Calculated properties

formula & space group & method & result \\
\hline
Fe2Ge & Pnma & r²SCAN & V_zz(Ge) -7.88 ×10²¹ V/m²; asymmetry parameter of the electric field gradient at Ge 0.20; magnitude of the Ge quadrupole coupling constant 37.3 MHz; highest Ge NQR frequency 6.20 MHz \\
C26H20B2Br2N4O4 & P-1 & r²SCAN+rVV10 & V_zz(B) 3.02 ×10²¹ V/m²; asymmetry parameter of the electric field gradient at B 0.39; magnitude of the B quadrupole coupling constant 2.96 MHz; highest B NQR frequency 1.52 MHz; V_zz(Br) 70.9 ×10²¹ V/m²; asymmetry parameter of the electric field gradient at Br 0.11 \\
Cs2CdHfS4 & Fddd & r²SCAN+rVV10 & V_zz(Hf) 3.83 ×10²¹ V/m²; asymmetry parameter of the electric field gradient at Hf 0.80; magnitude of the Hf quadrupole coupling constant 312 MHz; highest Hf NQR frequency 62.2 MHz; V_zz(S) 7.01 ×10²¹ V/m²; asymmetry parameter of the electric field gradient at S 0.18 \\
HgIn4I2Cl2 & C2/m & r²SCAN+rVV10 & V_zz(I) -13.8 ×10²¹ V/m²; asymmetry parameter of the electric field gradient at I 0.46; magnitude of the I quadrupole coupling constant 230 MHz; highest I NQR frequency 66.5 MHz; V_zz(Cl) 3.40 ×10²¹ V/m²; asymmetry parameter of the electric field gradient at Cl 0.19 \\
IrBi2 & Pnnm & r²SCAN+rVV10 & V_zz(Bi) -34.6 ×10²¹ V/m²; asymmetry parameter of the electric field gradient at Bi 0.06; magnitude of the Bi quadrupole coupling constant 353 MHz; highest Bi NQR frequency 58.9 MHz \\
BaFeP2O7 & P21/c & r²SCAN+U & V_zz(Ba) -8.30 ×10²¹ V/m²; asymmetry parameter of the electric field gradient at Ba 0.73; magnitude of the Ba quadrupole coupling constant 47.4 MHz; highest Ba NQR frequency 25.7 MHz; V_zz(Fe) 12.0 ×10²¹ V/m²; asymmetry parameter of the electric field gradient at Fe 0.81 \\
Ba3Sr4Au4 & Immm & r²SCAN & V_zz(Sr) 2.08 ×10²¹ V/m²; asymmetry parameter of the electric field gradient at Sr 0.59; magnitude of the Sr quadrupole coupling constant 15.3 MHz; highest Sr NQR frequency 2.48 MHz \\
Hf2ZrNi2 & P4/mbm & r²SCAN & V_zz(Hf) 11.7 ×10²¹ V/m²; asymmetry parameter of the electric field gradient at Hf 0.70; magnitude of the Hf quadrupole coupling constant 955 MHz; highest Hf NQR frequency 194 MHz; V_zz(Zr) 7.68 ×10²¹ V/m²; asymmetry parameter of the electric field gradient at Zr 0.00 \\
LuCuSn & P63mc & r²SCAN & V_zz(Lu) -3.79 ×10²¹ V/m²; asymmetry parameter of the electric field gradient at Lu 0.00; magnitude of the Lu quadrupole coupling constant 320 MHz; highest Lu NQR frequency 68.5 MHz; V_zz(Cu) -0.28 ×10²¹ V/m²; asymmetry parameter of the electric field gradient at Cu 0.00 \\
Ti4InSiN2 & P-6m2 & r²SCAN & V_zz(In) -21.3 ×10²¹ V/m²; asymmetry parameter of the electric field gradient at In 0.00; magnitude of the In quadrupole coupling constant 397 MHz; highest In NQR frequency 66.2 MHz; V_zz(Si) -7.68 ×10²¹ V/m²; asymmetry parameter of the electric field gradient at Si 0.00 \\
Nd2RhSi3 & P6/mmm & r²SCAN & V_zz(Rh) 13.1 ×10²¹ V/m²; asymmetry parameter of the electric field gradient at Rh 0.00; V_zz(Si) -1.83 ×10²¹ V/m²; asymmetry parameter of the electric field gradient at Si 0.68 \\
YTi4Co5 & P4/mmm & r²SCAN & V_zz(Y) -10.8 ×10²¹ V/m²; asymmetry parameter of the electric field gradient at Y 0.00 \\
Ca2Co2Ge2C & C2/m & r²SCAN & V_zz(C) -3.80 ×10²¹ V/m²; asymmetry parameter of the electric field gradient at C 0.30 \\
RbTlSiTe2S & C2/m & r²SCAN+rVV10 & V_zz(Rb) 2.77 ×10²¹ V/m²; asymmetry parameter of the electric field gradient at Rb 0.50; magnitude of the Rb quadrupole coupling constant 8.94 MHz; highest Rb NQR frequency 4.65 MHz; V_zz(Tl) -8.27 ×10²¹ V/m²; asymmetry parameter of the electric field gradient at Tl 0.05 \\
Y3RhIr2Ga2Sn & Amm2 & r²SCAN & V_zz(Sn) -0.79 ×10²¹ V/m²; asymmetry parameter of the electric field gradient at Sn 0.50 \\
Cr6NiRh5 & Immm & r²SCAN & V_zz(Ni) 0.85 ×10²¹ V/m²; asymmetry parameter of the electric field gradient at Ni 0.80; magnitude of the Ni quadrupole coupling constant 3.35 MHz; highest Ni NQR frequency 1.84 MHz \\
MgZn2Ga2 & I4/mmm & r²SCAN & V_zz(Mg) 0.73 ×10²¹ V/m²; asymmetry parameter of the electric field gradient at Mg 0.00; magnitude of the Mg quadrupole coupling constant 3.49 MHz; highest Mg NQR frequency 1.05 MHz; V_zz(Zn) -5.71 ×10²¹ V/m²; asymmetry parameter of the electric field gradient at Zn 0.00 \\
Sc5RuGa4 & P4/mmm & r²SCAN & V_zz(Ru) 3.64 ×10²¹ V/m²; asymmetry parameter of the electric field gradient at Ru 0.00; magnitude of the Ru quadrupole coupling constant 40.5 MHz; highest Ru NQR frequency 12.2 MHz \\
Sc2(HPO3)3 & P63/m & r²SCAN & V_zz(Sc) -0.25 ×10²¹ V/m²; asymmetry parameter of the electric field gradient at Sc 0.00; magnitude of the Sc quadrupole coupling constant 1.32 MHz; highest Sc NQR frequency 0.283 MHz; V_zz(H) 1.76 ×10²¹ V/m²; asymmetry parameter of the electric field gradient at H 0.00 \\
Ca2Ru3CuGe4 & P-4m2 & r²SCAN & V_zz(Ca) -2.34 ×10²¹ V/m²; asymmetry parameter of the electric field gradient at Ca 0.33; magnitude of the Ca quadrupole coupling constant 2.31 MHz; highest Ca NQR frequency 0.489 MHz; V_zz(Cu) 1.90 ×10²¹ V/m²; asymmetry parameter of the electric field gradient at Cu 0.00 \\
C6H12O14P2Zn & P-1 & r²SCAN+rVV10 & V_zz(Zn) 2.84 ×10²¹ V/m²; asymmetry parameter of the electric field gradient at Zn 0.21; magnitude of the Zn quadrupole coupling constant 8.39 MHz; highest Zn NQR frequency 2.49 MHz; V_zz(P) -5.28 ×10²¹ V/m²; asymmetry parameter of the electric field gradient at P 0.92 \\
K2PdHgH6 & Fm-3m & r²SCAN & V_zz(K) 0.00 ×10²¹ V/m²; V_zz(Pd) 0.00 ×10²¹ V/m²; V_zz(Hg) 0.00 ×10²¹ V/m²; V_zz(H) 0.98 ×10²¹ V/m²; asymmetry parameter of the electric field gradient at H 0.00; magnitude of the H quadrupole coupling constant 0.068 MHz \\
Ta2NbFe3 & P4/mmm & r²SCAN & V_zz(Ta) 0.68 ×10²¹ V/m²; asymmetry parameter of the electric field gradient at Ta 0.00; magnitude of the Ta quadrupole coupling constant 52.0 MHz; highest Ta NQR frequency 11.1 MHz; V_zz(Nb) -0.49 ×10²¹ V/m²; asymmetry parameter of the electric field gradient at Nb 0.00 \\
CeAgMnF6 & P-31c & r²SCAN+U & V_zz(Ag) 4.37 ×10²¹ V/m²; asymmetry parameter of the electric field gradient at Ag 0.00; V_zz(Mn) 2.86 ×10²¹ V/m²; asymmetry parameter of the electric field gradient at Mn 0.00; magnitude of the Mn quadrupole coupling constant 22.8 MHz; highest Mn NQR frequency 6.84 MHz \\